Simulation summary

Sn_Zn near the a-Al2O3/a-InGaZn4O7 interface, 2.7 Å into the amorphous InGaZn4O7 from interface 2, at a site bonded to 4 O by HISS (remark: one site in one model; a metastable level in HSE06; not converged with the cell's size; the same calculation in HSE06 missed its lab check) -> defect level (+1/0) above E_V of a-InGaZn4O7 2.02 eV
bilayer of α-In2Se3-type Al2Se3 (fourfold side down) on α-In2Se3-type Al2Se3 (fourfold side up) in AcBbA CbBaC stacking, sites lettered from the bottom, anions in capitals by r2SCAN+rVV10 (remark: not checked against measurements) -> VB maximum at 0.24 of the Γ-to-M segment (upper vacuum level set to zero) -6.853 eV, fraction of the VBM state localized on layer 1 from the bottom 50 %, fraction of the VBM state localized on layer 2 from the bottom 50 %, vacuum-aligned CBM at M (top-side vacuum reference) -4.940 eV, CBM weight on layer 1 from the bottom 50 %, CBM weight on layer 2 from the bottom 50 %